crystal & case & functional & remark & initial-state O 1s binding-energy shift (relative to its element's mean in the defect-free film) [eV] & initial-state O 1s binding-energy shift (relative to the same atom without the defect) [eV] \\
\hline
non-crystalline InGaZnO₄ formed by cooling at 3 kelvin per picosecond & O atom (bonded to 1 In, 2 Ga and 1 Zn; 3.76 Å from the defect) at an O vacancy holding one H (charge -1; as H on metal; the missing O was bonded to 3 Ga; nearest metals Ga at 1.9 Å, Ga at 2.4 Å, Ga at 2.5 Å, Ga at 2.7 Å and Zn at 3.4 Å) & DFT-r2SCAN & not checked against measurements; a learned potential made the glass; it may ionize in a larger cell; metals trap two of the electrons, and in HSE06 such forms are almost never as stable as charge +1; without the cell's charged background, about 0.2 eV higher per unit of positive charge; with the core hole its sign may differ & 0.15 & -0.24 \\